First-principles data

Q: What does r2SCAN+U give for Sr₃Fe₂O₄Cl₂ (I4/mmm)?
A: The volumetric swelling on fluorine uptake is 3.6 %, the avg. E_bind of interstitial F is 3.98 eV/atom, the energy above the convex hull of competing phases when fully loaded with fluorine is 96 meV/atom, the mean binding energy of the F atoms taken up on filling is 3.98 eV and the magnitude of the volume change per added F atom is 6.7 Å^3.